Computed values

| Formula | Space group | System | Functional | Remark | Result |
|---|---|---|---|---|---|
| InP | F-43m | ordered alloy with Mg on 1 of 8 In sites, neutral In7MgP8 cell of symmetry F-43m, in tension along [111], other stresses relaxed | RPBE | - | σ_true at 15% tensile strain 9.18 GPa; σ_true at 16.2% tensile strain 9.05 GPa; σ_true at 17.5% tensile strain 7.63 GPa |
| GaSb (space group F-43m) doped with 2.7×10²⁰ cm⁻³ Be occupying 1.56% of the Ga sublattice | - | periodic array of neutral dopants, at the undoped r2SCAN+rVV10 lattice, no spin-orbit coupling | TASK on r2SCAN geometries | not checked against measurements | free holes per dopant 1 |
| amorphous In-Ga-Zn oxide (In:Ga:Zn = 2:3:1) | - | 24 In atoms, defect-free, quenched sample 7 | HSE06 on r2SCAN geometries | such values missed their lab check, which had only other elements; a learned potential made the glass | average magnitude of the ¹¹⁵In quadrupole coupling constant C_Q over all In atoms 202 MHz; mean absolute value of C_Q (e²qQ/h) for ¹¹⁵In in the 12 InO5 polyhedra 221 MHz; mean absolute value of C_Q (e²qQ/h) for ¹¹⁵In in the 10 InO6 polyhedra 189 MHz |
| bixbyite In₂O₃ | No. 206 | Ni atom occupying an In lattice site, S6-symmetric In site, charge -1, 2 unpaired electrons, no free-carrier scattering, 1e20 defects/cm³ | r2SCAN + T-matrix and Boltzmann transport | this method missed its lab check on dopants that give free carriers; leaves out scattering by the defect's spin or reorientation | phonon thermal conductivity at 300 K with the defect's mass mismatch but unchanged force constants 13.1 W/(m·K) |
| Si | - | Sn substitutional paired with an Au substitutional, in its lowest form at each charge | HSE06 | the spin is unsure | shift of the defect formation energy on -1.5% hydrostatic volume change, q = -1, Fermi level pinned at the valence band maximum 124 meV; shift of the defect formation energy on +1.5% hydrostatic volume change, q = -1, Fermi level pinned at the valence band maximum -123 meV; E_f(ε) − E_f(0) for charge state q = -1 with EF at the VBM, biaxial strain ε = -2% in the (001) plane, most favorable orientation -58 meV; E_f(ε) − E_f(0) for charge state q = -1 with EF at the VBM, biaxial strain ε = +2% in the (001) plane, most favorable orientation -593 meV; E_form(ε = -1%) − E_form(ε = 0), uniaxial σ ∥ [110], q = -1, EF = EV, lowest-energy orientation -150 meV; E_form(ε = +1%) − E_form(ε = 0), uniaxial σ ∥ [110], q = -1, EF = EV, lowest-energy orientation -152 meV |
| monoclinic HfO2 | P21/c | Sc on Hf's site next to a vacancy of O, charge +2, spin 1/2, on the O site with 3 Hf at a mean 2.08 Å, about C1 symmetry, nucleus: Hf with 7 O at 2.03 to 2.23 Å, 2.19 Å from the atom with the most spin | DD-PBE0 on HSE06 geometries | the isotropic part lacks core polarization | ¹⁷⁷Hf isotropic hyperfine parameter a_iso -12.1 MHz; dipolar ¹⁷⁷Hf hyperfine coupling constant T (A∥ = a_iso + 2T) -0.33 MHz |
| β-Ga2O3 | C2/m | Li on Ga's site next to interstitial H, charge 0, spin 1/2, on the Ga site with 4 O at a mean 1.84 Å, about C1 symmetry, nucleus: H with 1 O at 0.97 Å, part of the defect, 3.36 Å from the atom with the most spin | DD-PBE0 on HSE06 geometries | - | A_iso(¹H) -0.28 MHz; ¹H dipolar hyperfine coupling T (A∥ = a_iso + 2T) 1.72 MHz; integrated spin magnetization in the atom's Voronoi volume 0.000 electrons |
| a single C adatom on Mo(211) | - | - | r2SCAN+rVV10 | the slab's magnetism may be an artefact | nearest Mo neighbor distance at the minimum-energy binding site 2.08 Å; height above the topmost atom of the clean surface at the most stable adsorption site 0.42 Å; atoms-in-molecules (AIM) charge at the lowest-energy site -1.28 e; size of the adatom's Hirshfeld spin moment at its lowest-energy binding site 0.00 Bohr magnetons |
| AlAs | - | interstitial Zn diffusion, path: the lowest for long-range travel, charge 0 | HSE06 | a rival form or path lies close; not checked against measurements | ΔP_min, lowest principal value of the transition-state elastic dipole tensor less the orientational average of the ground-state one (P > 0 for expansion) -6.7 eV; intermediate principal component of the activation elastic dipole, saddle point minus orientation-averaged ground state (positive if it expands the crystal) 5.6 eV; largest eigenvalue of ΔPij = Pij(saddle) − ⟨Pij(ground state)⟩ averaged over orientations (positive for lattice expansion) 5.6 eV |
| oxidation of the Si–C bond in low-k OSG (modeled as a Si(OH)F₂-CH₃ cluster) by H₂O₂ in water | - | 3 further explicit waters, etchant at 1 mol/L, multistep oxidation | ωB97M-V/SMD//B3LYP-D4 | this method missed its lab check | ΔG(separated reactants → reactant complex) at 25 °C 24.3 kJ mol⁻¹; ΔGIM relative to the sum of the isolated reactants (adduct intermediate, T = 25 °C) 61.4 kJ mol⁻¹; ΔG(separated reactants → product complex) at 25 °C -309.5 kJ mol⁻¹ |
| Ni₂Al₃ | No. 164 | Sc atom occupying an Al lattice site, the lowest of the inequivalent sites, rich limits set by the pure elements or spontaneous vacancies, ignoring other compounds | RPBE on r2SCAN geometries | not checked against measurements | Sc impurity formation energy in the Ni-rich limit, referenced to bulk Sc -0.33 eV; Sc impurity formation energy in the Al-rich limit, referenced to bulk Sc 0.66 eV |
| bare, unpassivated (101) surface of the anatase polymorph of TiO₂ | - | surface O atom (bonded to 3 Ti, and to Hf of the adsorbate; 0.8 Å below the adsorbate-free surface's top heavy atom) beside intact adsorbed HfCl4, coverage 0.86 per nm² | HSE06 ΔSCF on r2SCAN+rVV10 geometries | its lab check passed, but had no case like this | binding energy Eb of the oxygen 1s level with respect to the vacuum level of the surface without adsorbates (calibrated to one measured line) 535.77 eV; O 1s relative binding energy (substrate line set to zero) 0.12 eV |
| sinoite (Si₂N₂O) | - | antisite O on the N sublattice paired with a B atom occupying a Si lattice site, charge -1, spin 1/2, about C1 symmetry, nucleus: B with 1 O at 1.44 Å, 2 N at 1.54 Å and 1 Si at 2.27 Å, part of the defect and with the most spin | r2SCAN on HSE06 geometries | this charge is never the stable one; in a test radical the isotropic part was over 25% off the all-electron value | isotropic hyperfine parameter a for ¹¹B 157 MHz; dipolar hyperfine coupling T of ¹¹B (A∥ = a_iso + 2T) 33.9 MHz |
| amorphous In-Ga-Zn oxide (In:Ga:Zn = 4:2:3) | - | O atom (neighbours Ga at 1.93 Å (which has 3 O), Zn at 2.06 Å (5 O), In at 2.11 Å (6 O), In at 2.30 Å (6 O); 3.07 Å from the defect) at an O vacancy (charge 0; the missing O was bonded to 1 In, 1 Ga and 1 Zn; nearest metals Ga at 1.7 Å, Zn at 1.9 Å, In at 2.4 Å, Zn at 3.0 Å and Zn at 3.5 Å) | r2SCAN ΔSCF | not checked against measurements; a learned potential made the glass | O 1s core-level binding energy shift relative to the O average in the defect-free film -0.29 eV |
| a rearranged form of α-cristobalite SiO2(101) with NH2, after adsorbing 4.9 HCl per nm² | - | 1.63 nm² cell | r2SCAN+rVV10 | the surface is metastable, as it has a lower form | mean Bader charge of added H bonded to 1 N 0.51 e; d(H-N), mean for added H bonded to 1 N 1.060 Å |
| RhF₆ adsorbed on Rh(111) already carrying 6.0 CH₃ adsorbates per square nanometre | - | 1.01 nm² cell | rev-vdW-DF2 | this method missed its lab check on clean surfaces; the search may have missed a lower arrangement of the layer | adsorption energy, with more negative values meaning stronger binding -4.90 eV; coverage-induced change in adsorption energy from the clean surface (positive if weaker) -0.82 eV |
| GaSb (space group F-43m) doped with 5.5×10²⁰ cm⁻³ Si occupying 3.12% of the Ga sublattice | - | periodic array of neutral dopants, at the undoped r2SCAN+rVV10 lattice, no spin-orbit coupling | TASK on r2SCAN geometries | the same calculation in HSE06 missed its lab check; the sampled k-points may miss some valleys | blue shift of the absorption edge of the undoped host at the same electron concentration in jellium 0.597 eV; optical effective mass m*_opt of the dopant-free host with as many extra electrons and a uniform neutralizing background 0.175 m₀; unscreened ħω_p (undoped host, same electron count, jellium background) 2.08 eV |
| (1̄11)-oriented monoclinic ZrO₂ after surface hydroxylation (4.5 × 10¹⁴ OH/cm² in bridging sites) | - | Zr atom (bonded to 4 N, and to 2 O of the surface) of intact adsorbed Zr(NEtMe)4, coverage 0.75 per nm² | PBEsol ΔSCF on r2SCAN+rVV10 geometries | its lab check passed, but had no case like this; a bond of the surface opens; less sure for a transition metal in a compound | Zr 3d5/2 relative binding energy (substrate line set to zero) -0.39 eV |
| V_N–O complex near the pseudomorphic Al₀.₂₅Ga₀.₇₅N/GaN(0001) interface | - | 1.0 Å into the Al0.25Ga0.75N from interface 1, the Ga face, (0001), of GaN against Al0.25Ga0.75N | HISS | one site in one model; not checked against measurements | energy change upon passivation, with atoms supplied by or released as O₂ molecules and the Fermi energy at the center of the GaN bandgap (negative when exothermic) -5.61 eV; passivation reaction energy (negative if exothermic) from H2O, releasing H2 (Fermi level at mid-gap of GaN) -2.85 eV |
| wurtzite AlN with Mg on 25% of the cation sites and Zr on 25% of the cation sites, with the dopants confined to every second basal plane | - | stress-free, Al24Mg12Zr12N48 cell | PBEsol | the same calculation in r2SCAN+rVV10 missed its lab check | high-frequency dielectric constant perpendicular to the c axis 5.94; εzz^∞ (z ∥ c) 6.17 |
| Ge | - | Co substitutional, at the measured lattice, charge -1, spin 1, about C3v symmetry, nucleus: Co with 4 Ge at 2.36 to 2.39 Å, part of the defect and with the most spin | HSE06 | transition-metal guests' couplings missed their lab check; sensitive to the k-mesh; the orbital term is left out, and may be large | smallest-magnitude principal value of the ⁵⁹Co hyperfine tensor -53.5 MHz; principal component of A(⁵⁹Co) with intermediate magnitude -53.5 MHz; ⁵⁹Co A-tensor principal component (largest in magnitude) -118 MHz; core-polarization contribution to the isotropic hyperfine coupling of ⁵⁹Co -272 MHz |
| O vacancy with added 2 H near the interface of SiO2 on the polar faces of 4H-SiC (model 3) | - | 0.8 Å into the amorphous SiO2 from interface 1, the Si face, (0001), of 4H-SiC against SiO2 | HSE06 | one site in one model; not checked against measurements | binding energy of 2 H relative to free atoms (positive = bound), in charge state +2 before and after 7.10 eV; binding energy of 2 H relative to free atoms (positive = bound), in charge state +1 before and after 6.36 eV; binding energy of 2 H relative to free atoms (positive = bound), in charge state 0 before and after 4.91 eV; binding energy (positive if bound) relative to 2 free H atoms (Fermi level at the VBM of 4H-SiC) 6.65 eV; binding energy (positive if bound) relative to 2 free H atoms (Fermi level at mid-gap of 4H-SiC) 4.91 eV; binding energy (positive if bound) relative to 2 free H atoms (Fermi level at the CBM of 4H-SiC) 4.91 eV |
| the reaction Ni(CH2CHCH2)(Cp)* → Ni(CH2CCH2)(Cp)* + H* on Ni-terminated δ-Ni2Si(100) (axes b < a < c) precovered with 5.7 CH3 per nm² | - | 1.05 nm² cell | r2SCAN+rVV10//rev-vdW-DF2 | the same calculation in rev-vdW-DF2 missed its lab check on clean surfaces' barriers; the layer rearranges into a higher form than its reference, and a lower one may exist | ETS − EIS, with the adsorbed reactant as initial state 0.83 eV |
| the reaction CH3N* → CH3* + N* on Si/Ti-terminated Ti5Si3(0001) | - | - | rev-vdW-DF2 | not checked against measurements; the program warned about an electronic state; an adsorbed atom has sunk below the surface | ΔE_rxn (species adsorbed separately) -2.90 eV |
| reaction Mo(N(CH3)2)4* → Mo(CH3NCH2)(N(CH3)2)3* + H* on Mo/Si-terminated tetragonal MoSi2(110) | - | - | r2SCAN+rVV10//rev-vdW-DF2 | the same calculation in rev-vdW-DF2 missed its lab check | ETS − EIS, with the adsorbed reactant as initial state 0.70 eV; apparent activation energy relative to the gas-phase reactant -3.66 eV |
| NiCl₂ on Al/Ni-terminated NiAl(110) with 3.2 preadsorbed CH₃CH(CH₂)CH₃ per nm² | - | 0.94 nm² cell | rev-vdW-DF2 | it may split as it lands | Bader net charge Q_ads -1.32 e; adsorbate-induced work function change 0.46 eV; largest harmonic frequency of the adsorbed species 364 1/cm |
| amorphous In-Zn oxide (In:Zn = 1:5) | - | O atom (bonded to 1 In and 3 Zn; 3.55 Å from the defect) at interstitial H (charge -1; as H on metal; nearest metals Zn at 1.7 Å, In at 1.9 Å, In at 2.8 Å, Zn at 2.8 Å and Zn at 2.9 Å) | LAK on r2SCAN geometries | such values missed their lab check; a learned potential made the glass; usually not the lowest form at this charge | nuclear quadrupole coupling constant C_Q of ¹⁷O 1.04 MHz |
| yttrium interstitial in amorphous Ru₇₀Ta₃₀ | - | relaxed from the largest voids, mean over sites | PBEsol on r2SCAN geometries | the same calculation in r2SCAN missed its lab check; a learned potential made the glass; single hops understate the barrier to diffusion | min Em (single hop) 1.93 eV |
| MgCl₂(101̄4) | - | ligand transfer Cl* + CH3COOH → CH3COO* + HCl, which hands CH3COO to a top Mg atom (originally bonded to 5 Cl), 1.56 nm² cell | transition-state theory on r2SCAN+rVV10 | this method missed its lab check on barriers; the products lie above the transition state | log10 r (r in s⁻¹ per free site) from the gas phase at 1 Torr, 250 °C 4.7; log10 r (r in s⁻¹ per free site) from the gas phase at 1 Torr, 350 °C 4.1; base-10 logarithm of the forward rate constant in s⁻¹ at 150 °C, with the adsorbed state as the initial state 4.4; base-10 logarithm of the forward rate constant in s⁻¹ at 250 °C, with the adsorbed state as the initial state 6.0; base-10 logarithm of the forward rate constant in s⁻¹ at 350 °C, with the adsorbed state as the initial state 7.1 |
| gaseous WO2(OH)2 | - | name: dihydroxodioxotungsten | binary-encounter-Bethe (BEB) theory on G0W0 levels//ωB97X-D3(BJ) | not checked against measurements | peak value of the total electron ionisation cross-section Q_ion 11.3 Å²; electron kinetic energy at the ionisation cross-section peak (E_peak) 94 eV |
| hydroxylated (111)-oriented slab of bixbyite Y₂O₃ with 3.1 bridged OH groups per nm² | - | C atom (in C5HF6O2; bonded to 3 F and C; one of 2 alike) of reacted hexafluoroacetylacetone (enol) (split into C5HF6O2 (on Y) and H (on O)), coverage 0.52 per nm² | r2SCAN ΔSCF on r2SCAN+rVV10 geometries | not checked against measurements; other products may be lower; less sure, as electrons probably drifted into a level that the hole pulls down | core-level C 1s binding-energy shift relative to C bonded to 3 F and C in gaseous Hhfac, a mean over 2 such atoms -2.03 eV; final-state (screening) part of the C 1s shift (relative to C bonded to 3 F and C in gaseous Hhfac, a mean over 2 such atoms) -1.07 eV |
| WC | No. 187 | Sb atom occupying a C lattice site | r²SCAN | - | QTAIM atomic charge q(Sb) -0.15 e; Sb site moment, m(Sb) 0 Bohr magnetons; Ω_rel 18.8 Å³; minimum Sb-W distance 2.42 Å; minimum Sb-C distance 2.87 Å |